First-principles data

With DFT-r2SCAN, we obtain for fluorite-type CoSi2 [Fm-3m] (+1.5% uniaxial strain along [110]) a D(E) averaged from about 0.2 eV below to about 0.2 eV above E_F of 0.316 states/eV per atom and an average electron speed at the Fermi level of 7.896 10⁵ m/s.
Calculations on orthorhombic Co1 Ni1 Pt2 [Pmmm] (biaxial ε_∥ = +3%, (100) plane) with DFT (LDA) yield a D(E) averaged from about 0.2 eV below to about 0.2 eV above E_F of 1.268 states/eV per atom, an average electron speed at the Fermi level of 2.981 10⁵ m/s, a spin polarisation near the Fermi level of -45.72 % and a maximum local spin moment of 1.876 μB.
Calculations on Hf2TiC2O [I4/mmm] (on the lattice of Hf2TiN2O) with DFT-r2SCAN yield a D(E) averaged from about 0.2 eV below to about 0.2 eV above E_F of 0.292 states/eV per atom.
With DFT (LDA), we obtain for cubic Nb1 W1 [Pm-3m] a D(E) averaged from about 0.2 eV below to about 0.2 eV above E_F of 0.528 states/eV per atom and an average electron speed at the Fermi level of 8.960 10⁵ m/s.
With DFT (LDA), we obtain for TaSi2 [P6/mmm] (remark: doubtful) a D(E) averaged from about 0.2 eV below to about 0.2 eV above E_F of 0.403 states/eV per atom and an average electron speed at the Fermi level of 8.979 10⁵ m/s.
Calculations on tetragonal Nb1 Rh6 Ta1 [P4/mmm] with PW91 yield a D(E) averaged from about 0.2 eV below to about 0.2 eV above E_F of 0.544 states/eV per atom.
With PBE+D3(BJ), we obtain for monoclinic Al4 Se3 Te3 [P2/m] (biaxial ε_∥ = +0.5%, (001) plane) a D(E) averaged from about 0.2 eV below to about 0.2 eV above E_F of 0.188 states/eV per atom, a strain energy of 0.439 meV per atom and an average in-plane normal stress (+ tensile, − compressive) of 0.648 GPa.
Calculations on B2 ScAg [Pm-3m] with optB86b-vdW yield a D(E) averaged from about 0.2 eV below to about 0.2 eV above E_F of 0.848 states/eV per atom and an average electron speed at the Fermi level of 4.299 10⁵ m/s.
With DFT-r2SCAN, we obtain for rhombohedral Ge2 Nb1 Sb1 [R3m] a D(E) averaged from about 0.2 eV below to about 0.2 eV above E_F of 0.570 states/eV per atom and an average electron speed at the Fermi level of 3.350 10⁵ m/s.
With DFT-r2SCAN, we obtain for orthorhombic Fe1 Mn3 Ni1 Pd3 [Imm2] (+3% strain applied along the [100] axis) (remark: not the ground state) a D(E) averaged from about 0.2 eV below to about 0.2 eV above E_F of 0.512 states/eV per atom, a spin polarisation near the Fermi level of -49.05 % and a maximum local spin moment of 3.974 μB.
With DFT-PBE, we obtain for HfTaNb2N4 [P2/m] a D(E) averaged from about 0.2 eV below to about 0.2 eV above E_F of 0.405 states/eV per atom.
With MS2, we obtain for alpha-Ta a D(E) averaged from about 0.2 eV below to about 0.2 eV above E_F of 1.287 states/eV per atom and an average electron speed at the Fermi level of 6.220 10⁵ m/s.
With DFT-r2SCAN, we obtain for orthorhombic Pt1 Si1 [Pmmn] (at 8 GPa) a D(E) averaged from about 0.2 eV below to about 0.2 eV above E_F of 0.112 states/eV per atom.
Calculations on orthorhombic Nb1 Si4 Ta1 V2 [Pmmm] (at 16 GPa) with DFT-r2SCAN yield a D(E) averaged from about 0.2 eV below to about 0.2 eV above E_F of 0.517 states/eV per atom.
Calculations on monoclinic Ge4 Ni1 Pd2 Pt1 [Pm] (uniaxially strained by -1.5% along [100], zero transverse strain) with DFT-PBE yield a D(E) averaged from about 0.2 eV below to about 0.2 eV above E_F of 0.325 states/eV per atom, a strain energy of 2.397 meV per atom and a uniaxial stress (tension positive) of -3.178 GPa.
Calculations on orthorhombic Cd3 Ga2 Zn3 [Amm2] with DFT (LDA) (remark: doubtful) yield a D(E) averaged from about 0.2 eV below to about 0.2 eV above E_F of 0.284 states/eV per atom.